DFT results

PBEsol predicts that AgAlGaLiS$_{4}$ (I$\bar{4}$, No. 82) has a bulk modulus of 58 GPa. rVV10 predicts that a sheet of AgC2S2O6F6 (P-1) (1 layer) has a calculated band gap E$_{g}$ of 0.00 eV.